Calculated properties

| Formula | Space group | Theory | Remark | Result |
|---|---|---|---|---|
| ScMg2Cu2 | P-1 | HSE06 | - | calculated energy band gap 0.00 eV |
| rhombohedral lanthanum iron tin oxide (La2FeSnO6) | R-3, no. 148 | HSE12s | not the ground state | calculated electronic gap between occupied and empty levels 3.684 eV; maximum atom-resolved spin moment 3.649 μ_B |